Calculated properties

crystal; space group; system; method; mean density of states in a window of roughly ±0.4 eV centred on E_F [states/eV per atom]
PdZn3; P-6m2; neutral Zn vacancy (next to 12 Zn), 36-atom cell; DFT-LDA; 0.337